{"formula": "N-decorated O vacancy near the interface of amorphous HfO2 on amorphous SiO2 (interface model 2)", "case": "0.3 angstroms inside the HfO2 (amorphous) from interface 1", "xc": "TASK", "remark": "one site in one model; shallow levels aren't counted; the passivant doesn't stay bonded at the defect; includes a wider rearrangement of the stack; a more oxidized form may be more stable; its depth differs with its charge", "energetically favored charge state with the Fermi level at the top of the valence band of amorphous HfO2 [e]": 5, "stable charge state with the Fermi level at the conduction band minimum of a-HfO2 [e]": -1}